Simulation summary

- clean (111) facet of Cu, acetone adsorbed, slab cell with a surface area of 0.88 nm²: optB88-vdW//r²SCAN+rVV10 (remark: not checked against measurements) E_ads of the molecule (negative = bound) -0.50 eV
- bare TiN(100) slab, bis(tert-butylimido)bis(dimethylamido)molybdenum adsorbed on a full inhibitor layer of bis(dimethylamino)dimethylsilane (bound by SiMe2(NMe2)2 → SiC4H12N* + C2H6N*; 1.1 per nm²), less one molecule per cell,, slab cell with a surface area of 1.78 nm²: optB88-vdW//r²SCAN+rVV10 (remark: not checked against measurements) E_ads of the molecule (negative = bound) -3.39 eV
- clean (110) facet of W, Mo(CO)6 adsorbed on a full inhibitor layer of ethanethiol (bound by EtSH → C2H5S* + ½ H2; 6.1 per nm²), less one molecule per cell,, slab cell with a surface area of 1.48 nm²: r²SCAN+rVV10 (remark: not checked against measurements) E_ads of the molecule (negative = bound) -0.49 eV
- a-HfO2 slab with 6.7 surface OH per nm², bis(cyclopentadienyl)dimethylhafnium adsorbed on a full inhibitor layer of aniline (bound by aniline + OH* → C6H6N* + H2O; 4.2 per nm²), less one molecule per cell,, slab cell with a surface area of 1.19 nm²: optB88-vdW//r²SCAN+rVV10 (remark: not checked against measurements; one patch of a glass that a learned potential made) E_ads of the molecule (negative = bound) -0.97 eV